Computed values

Compound  Space group  Case  Functional  Remark  Formation energy from the elements [eV per atom]  lab value
MgZnO2  Cm  -  DFT (PBE)  doubtful: it includes the strain energy of another functional's geometry  -2.02  -
CuGeSSe  Pm  -  LAK  doubtful: it includes the strain energy of another functional's geometry  -0.11  -
WReS3Se  -  sheet  PET-OMat-S (machine-learned potential)  -  -0.54  -
MoW₂GeSi₅  #8  -  DFT-LDA  doubtful: it includes the strain energy of another functional's geometry  -0.40  -
PbZnSSe  #25  -  DFT (PBE)  -  -0.44  -
MnCo₂Pt₃Ni₂  #99  -  RPBE  doubtful  -0.07  -
YAuAs₂  #129  -  SevenNet-0 (machine-learned potential)  -  -0.74  -
SnWS₃Se  #156  -  MACE-MPA-0 (machine-learned potential)  doubtful: it includes the strain energy of another functional's geometry  -0.30  -
K₂AuP  #63  -  DFT (PBE)  -  -0.51  -
MgCu₂Se₂  #115  -  DFT (r2SCAN)  -  -0.58  -
CdZn₂Ga₂O₆  #160  -  DFT (PBE)  doubtful: it includes the strain energy of another functional's geometry  -1.50  -
TlIn₃As₄  #156  -  SevenNet-0 (machine-learned potential)  -  -0.15  -
Ca₄Cu₂PbBi  #166  -  PET-OMAD-S (machine-learned potential)  -  -0.40  -
WHfO₄  #65  -  DFT-LDA  -  -2.97  -
ZrPt2NiGe4  Pm  -  DFT (PBE)  doubtful: it includes the strain energy of another functional's geometry  -0.40  -
Fe₂Co₄InSi  #166  -  DFT (r2SCAN)  doubtful: it includes the strain energy of another functional's geometry  -0.21  -
Y₃Sc₂Al₂N₇  #160  -  DFT-LDA  doubtful: it includes the strain energy of another functional's geometry  -1.86  -
Ga₂B₂N₃Sb  #25  -  rSCAN  doubtful: it includes the strain energy of another functional's geometry  -0.18  -
KSbS₂  #166  -  MACE-MPA-0+D3(BJ) (machine-learned potential)  -  -0.82  -
AlBN₂  #51  -  PET-OMAD-S (machine-learned potential)  doubtful: it includes the strain energy of another functional's geometry  -0.86  -
Y₂PCl₃  #123  -  DFT (PBEsol)  -  -1.80  -
WS₃ (tungsten trisulfide)  #191  -  DFT (PBE)  doubtful: it includes the strain energy of another functional's geometry  -0.13  -
Ga₅ScN₆  #156  -  DFT (PBE)  -  -0.61  -
La₂Cl₃Br₃  #174  -  PET-MAD-S 1.6 (machine-learned potential)  -  -2.63  -
CoAl (cobalt aluminide)  #166  -  PET-OMat-S (machine-learned potential)  -  -0.26  CoAl (Pm-3m): formation enthalpy -26.4 kcal/mol (298 K)
Ca₂TaTiO₆  #225  -  MACE-MPA-0 (machine-learned potential)  -  -3.12  -
K₂O₆BrCl  #8  -  SevenNet-l3i5 (machine-learned potential)  -  -0.70  -
Hg₂Mg₃S₂Se₃  #160  -  PET-OMat-S (machine-learned potential)  -  -0.83  -
Ca₆CAs₂Te  #123  -  MACE-MPA-0 (machine-learned potential)  -  -0.31  -
CdZn₄O₅  #160  -  DFT (PBE)  -  -1.34  -
IrCoAl₂  #123  -  DFT (PBEsol)  -  -0.76  -
Mo₇Ir₃  #156  -  DFT (r2SCAN)  doubtful: it includes the strain energy of another functional's geometry  0.08  -